DFT results

compound; space group; system; theory; remark; result
Fe-Co-Pt-Ni compound Fe₂CoPt₂Ni; P4mm; (110) face, 7.5 Å film; DFT-r2SCAN; -; "mean NN distance 2.505 angstrom; film thickness (nucleus to nucleus) 5.763 angstrom; separation of the closest pair of atoms 2.336 angstrom"
KSnFBr2; P21/m; -; SCAN; -; calculated minimum vertical band gap 3.307 eV
ScHf2Si2; P4/mbm; (100) surface, 14.0 Å film; MACE-MPA-0 (machine-learned potential); -; specific surface energy 2.06 J/m²
β-ZrSi; -; Au_Si, 1 in 12; DFT (LDA); doubtful: it includes the strain energy of another functional's geometry; substitution energy E_sub 1.03 eV
Ti8In; I4/mmm; (100) surface, 13.3 Å film; DFT-HSE06; -; calculated E_gap 0.00 eV
potassium tin selenide KSn₂Se₄; Cm; -; DFT-HSE06; -; calculated E_gap 2.06 eV
Ir-Co-Al compound Ir₂CoAl₄; R-3m; Ir_Al× (13-fold site), 28-atom cell; mBEEF; -; D(E) averaged from about 0.4 eV below to about 0.4 eV above E_F 0.549 states/eV per atom
zirconium tin selenide ZrSn₃Se₈; P2/m; two-dimensional (2D) nanosheet, 2 layers; SOGGA; doubtful: the gap is so narrow that the bands may be crossed or inverted; calculated E_gap 0.07 eV
TaWSe₃Te; Imm2; Cuᵢ×, 24-atom cell, from the pure elements; r²SCAN+SOC; doubtful: it includes the strain energy of another functional's geometry; defect formation energy 0.16 eV
magnesium vanadium oxide MgVO₃; Cmcm; -; r²SCAN+D3(BJ)-ATM; -; largest local magnetic moment (spin contribution) 0.788 Bohr magnetons
Sr₂SiO₄(100); P2₁/m; 10.4 Å film; DFT-PBEsol; -; ionization potential (IP) 5.60 eV
Zr₃Ti₃GeSi₂; P31m; V_Zr×, 27-atom cell; HSE12s; -; D(E) averaged from about 0.4 eV below to about 0.4 eV above E_F 0.593 states/eV per atom
Zn₂SiO₄; I-42d; Ru_Zn, 1 in 16; DFT-HSE06; doubtful: a missing or small moment may come from starting with too little spin, or none; net spin magnetisation per cell 2 Bohr magnetons
W-Rh compound WRh₃; Pmmn; (100) face, 4.3 Å film; DFT-HSE06; doubtful: it includes the strain energy of another functional's geometry; specific surface energy 2.61 J/m²
LaY₃Po₄; Pm-3m; Bi_Po (next to 2 La and 4 Y), 1 in 16; AM05; -; D(E) averaged from about 0.4 eV below to about 0.4 eV above E_F 0.712 states/eV per atom
Zr-Fe-Co compound ZrFeCo₂; C2/m; -; DFT-r2SCAN; -; "D(E) averaged from about 0.4 eV below to about 0.4 eV above E_F 0.863 states/eV per atom; spin polarization around the Fermi energy -38.86 %; largest local magnetic moment (spin contribution) 2.785 Bohr magnetons"